TiVRu2Si4 (P4/mmm), on the lattice of TiVNi2Si4
functional: DFT-PBEsol
average DOS within approximately ±0.2 eV of the Fermi level: 0.719 states/eV per atom
DOS spin polarization near EF: 8.29 %
largest atomic spin magnetic moment: 0.520 μB

Ti6InGe (P-6m2)
functional: DFT-r2SCAN
a: 5.781 angstrom
lattice parameter c: 4.684 angstrom
density: 5.815 g cm⁻³
nearest-neighbor distance averaged over all atoms: 2.853 angstrom

HfSnSe2Te2 (P-3m1), [0001] axis strained uniaxially by -1.2%
functional: rVV10
cell volume per atom: 29 Å3/atom

L12 MnNi3, uniaxial ε_[110] = +2%, ε⊥ = 0
functional: MVS
net magnetization: 1.4 μB/atom
measured: unstrained MnNi3 (Cu3Au type, Pm-3m): saturation moment per atom 1.1 μB (0 K, ordered state)

Ti2NbRuAl4 (Pmmm)
functional: DFT-r2SCAN
average DOS within approximately ±0.2 eV of the Fermi level: 0.663 states/eV per atom

SrMn2Sb2 (P-3m1), (0001) plane strained biaxially by -2%
functional: SevenNet-l3i5 (machine-learned potential)
remark: not the ground state
cell volume per atom: 28 Å3/atom

Zr4Fe2Pd2Bi3Sb (C2)
functional: DFT-r2SCAN
lowest optical phonon frequency at Γ (imaginary shown as negative): 75.50 cm-1

B2 CoAl (Pm-3m)
functional: DFT-PBEsol
average DOS within approximately ±0.4 eV of the Fermi level: 0.500 states/eV per atom
maximum phonon frequency at Γ (simulation cell): 397.9 cm-1

Mo3Al2 (P4/mbm)
functional: r2SCAN+rVV10
average DOS within approximately ±0.2 eV of the Fermi level: 0.743 states/eV per atom

ordered K0.5Na0.5ZnSb (P-3m1)
functional: DFT (LDA)
remark: doubtful: it relaxed to a cell whose proportions differ from the given one's by over 8%
hole effective mass mh* harmonically averaged over directions: 0.124 m0

ordered CdS0.6Te0.4 (I-4m2)
functional: DFT-PBEsol
bulk modulus: 52 GPa

δ-Pd2Al3 (P-3m1), at 3 gigapascals
functional: optB88-vdW
remark: without LO-TO splitting
maximum zone-center phonon frequency (no LO-TO splitting): 333 cm-1